Calculations on STeTl (space group P1) with HSE06 with spin-orbit coupling yield an E_g^dir − E_g (HSE06+SOC) of 0.04 eV.